Calculated properties

Crystal & System & Method & Remark & Quadrupole coupling C_Q of ¹¹⁵In [MHz] \\
\hline
low-density a-InGaZnO4 (ρ = 5.53 g/cm³) & In atom (bonded to 5 O at 2.01 to 2.35 Å), defect-free, quenched sample 2 & HSE06 on r2SCAN geometries & such values missed their lab check, which had only other elements; a learned potential made the glass & -392 \\